DFT results

Calculations on Re3Fe (space group P63/mmc) with r²SCAN yield a bulk elastic modulus of 320 GPa.
With r²SCAN, we obtain for KAlTe2 (space group I4/mcm) a bulk elastic modulus of 21 GPa.
Calculations on AgIn3As2Te2 (space group P-4m2, No. 115) with r²SCAN yield a bulk elastic modulus of 49 GPa.
Calculations on BaAu3Zn2 (space group Cmcm, No. 63) with r²SCAN yield a bulk elastic modulus of 71 GPa.
Calculations on ordered Mn2Ga0.5Al2.5 (space group P4/mmm, No. 123) with r²SCAN yield a bulk elastic modulus of 108 GPa.
With r²SCAN, we obtain for ordered Ba0.5Ca0.5Sn (space group Cmcm, No. 63) a bulk elastic modulus of 35 GPa.
With r2SCAN+rVV10, we obtain for Ba2Mg(BO3)2 (space group R-3m, No. 166) a bulk elastic modulus of 105 GPa.
With r²SCAN, we obtain for ZrGeSb (space group P4/nmm, No. 129) a bulk elastic modulus of 105 GPa.
Calculations on Cu2HgSiS4 (space group Pmn2_1, No. 31) with r2SCAN+rVV10 yield a bulk elastic modulus of 84 GPa.
Calculations on TaMoB2 (space group Amm2) with r²SCAN yield a bulk elastic modulus of 312 GPa.
Calculations on CuBe2GaSe4 (space group I-42m, No. 121) with r²SCAN yield a bulk elastic modulus of 75 GPa.
Calculations on NaCa3MgFeSi4O14 (space group P1) with r2SCAN+U yield a bulk elastic modulus of 84 GPa.
Calculations on Heusler HoCu2In with r2SCAN+rVV10 yield a bulk elastic modulus of 103 GPa.
With r²SCAN, we obtain for Li2AgGa2 (space group R-3m) a bulk elastic modulus of 58 GPa.
With r²SCAN, we obtain for Y2PtGe (space group P2_1/m, No. 11) a bulk elastic modulus of 95 GPa.
With r²SCAN, we obtain for Li2MnCrO4 (space group C2/c, No. 15) a bulk elastic modulus of 133 GPa.
Calculations on K2CeAg2S4 (space group C2/m) with r2SCAN+rVV10 yield a bulk elastic modulus of 41 GPa.
With r2SCAN+rVV10, we obtain for ordered InSe0.75S0.25 (space group Cm, No. 8) a bulk elastic modulus of 28 GPa.
With r2SCAN+D4, we obtain for Sc2GeCl2 (space group R-3m, No. 166) a bulk elastic modulus of 30 GPa.
Calculations on BaPbCl2F2 (space group P4/nmm) with r2SCAN+rVV10 yield a bulk elastic modulus of 55 GPa.
With r²SCAN, we obtain for YWB4 (space group Pbam) a bulk elastic modulus of 229 GPa.
With r²SCAN, we obtain for Au2SiO3 (space group Cmcm, No. 63) a bulk elastic modulus of 54 GPa.
Calculations on Sc2SiS (space group I4_1/amd, No. 141) with r²SCAN yield a bulk elastic modulus of 89 GPa.
Calculations on In3Se4 (space group P-3m1, No. 164) with r²SCAN yield a bulk elastic modulus of 22 GPa.
Calculations on Cs2NaTbCl6 (space group Fm-3m) with r2SCAN+rVV10 yield a bulk elastic modulus of 25 GPa.
Calculations on BeB2C2 (space group Pmmn, No. 59) with r²SCAN yield a bulk elastic modulus of 202 GPa.
Calculations on Nb3Sb (space group Pm-3n, No. 223) with r²SCAN yield a bulk elastic modulus of 180 GPa.
Calculations on hemusite (Cu6SnMoS8) with r²SCAN yield a bulk elastic modulus of 64 GPa.
With r²SCAN, we obtain for Ca5Si2Bi (space group I4/mcm, No. 140) a bulk elastic modulus of 42 GPa.
Calculations on HoCoGe3 (space group I4mm, No. 107) with r²SCAN yield a bulk elastic modulus of 110 GPa.
With r2SCAN+rVV10, we obtain for Ni4InSb (space group P-6m2, No. 187) a bulk elastic modulus of 169 GPa.
With r²SCAN, we obtain for TiFe14Si (space group Cmmm, No. 65) a bulk elastic modulus of 169 GPa.